Crystal & Symmetry & Functional & Result \\
\hline
monoclinic NaTlFe2Cl8 & C2/m & r2SCAN+U+rVV10 & nearest neighbours (Fe–Cl) 2.19 Å; nearest neighbours (Na–Cl) 2.72 Å; nearest neighbours (Tl–Cl) 3.19 Å \\
GeSeBr & C2/m & HSE06 & theoretical least direct gap 2.25 eV; theoretical band gap with spin-orbit coupling 2.20 eV \\